Simulation summary

## TS2 structure on the Ti–O cleavage pathway of Ti(OH)₃-OTi(OH)₃ (a molecular model of TiO₂) reacting with HBr in water, 3 further explicit waters, etchant at 1 mol/L, its parts already together, a path on which the metal first binds the new group; at this point: Ti-O breaks
B3LYP-D4/C-PCM results
length of the Ti–O bond to the leaving group: 3.152 Å
modulus of the imaginary frequency ωi: 85 cm⁻¹

## amorphous Ta2O5 with 4.7 OH per nm², reaction O-H* + MoO2(acac)2 → O-MoO(OH)(acac)2* (MoO2(acac)2 = bis(acetylacetonato)dioxomolybdenum), 1.27 nm² cell, gas at 10 Pa
transition-state theory on rev-vdW-DF2//r2SCAN+rVV10 results
remark: this method missed its lab check on sticking probabilities; one patch of a glass that a learned potential made; the slab has a lower form; with estimated vibrations
log10(k/s⁻¹) from the adsorbed state at 250 °C: 4.3

## CHCCC* → CHC* + C2* on Ru(0001)
optB88-vdW//rev-vdW-DF2 results
remark: the same calculation in rev-vdW-DF2 missed its lab check
ETS − EIS, with the adsorbed reactant as initial state: 1.34 eV

## Al₂O₃/SiO₂ gate stack on Si(001), mean line of the regular O atoms inside the amorphous SiO2 on the channel's lower face in a stack
r2SCAN ΔSCF on HSE06 geometries results
remark: one small model of the interface; includes this model's interface dipole
B.E. of the O 1s photoelectron line w.r.t. Ev of Si, after calibration to one measured line: 532.32 eV

## gas-phase reaction In(nPr)3 → InH(nPr)2 + propene
CCSD(T)//PBE0-D3(BJ) results
remark: not checked against measurements
heat of reaction at 298 K (ΔH, negative if exothermic): 92.4 kJ/mol

## hafnium oxide (Pca2₁, no. 29), Brᵢ diffusion, path: the lowest for long-range travel along one line, charge +1
GGA-PBEsol results
remark: a rival form or path lies close; not checked against measurements
lowest principal value of the migration dipole tensor, P_saddle − ⟨P_ground⟩ with the ground state averaged over its orientations (positive when it dilates the lattice): -14.2 eV
ΔP2 (ΔP1 ≤ ΔP2 ≤ ΔP3), principal values of the saddle-point elastic dipole minus the orientation-averaged ground-state dipole, positive = expansive: -4.1 eV
maximum eigenvalue of the elastic dipole difference P_saddle − ⟨Pgs⟩, with ⟨ ⟩ the average over orientations (positive = expansive): 11.2 eV

## gaseous AlHCl2, 10 Pa mixed with 100 Pa of N₂
unimolecular rate theory on ωB97M-V//PBE0-D3(BJ) results
remark: this method missed its lab check on main-group rates
log10 of the summed rate of all one-step unimolecular decomposition pathways in s⁻¹ at 100 °C: -28.0
log10 of the summed rate of all one-step unimolecular decomposition pathways in s⁻¹ at 200 °C: -19.6
log10 of the summed rate of all one-step unimolecular decomposition pathways in s⁻¹ at 300 °C: -14.2
log10 of the summed rate of all one-step unimolecular decomposition pathways in s⁻¹ at 400 °C: -10.5

## clean (001) face of TiSi₂ in the C54 structure, O atom (bonded to C; O-C 1.15 Å; one of 3 alike) of intact adsorbed W(CO)6, adsorbate coverage of 0.64 per nm²
r2SCAN ΔSCF on r2SCAN+rVV10 geometries results
remark: its lab check passed, but had no case like this; the thin slab distorts; the surface is metastable, as it has a lower form; at best metastable, as a reacted form is lower; a charge-transfer final state, so the main line may lie higher
O 1s XPS peak position on a Fermi-referenced binding-energy scale calibrated with one measured line: 532.46 eV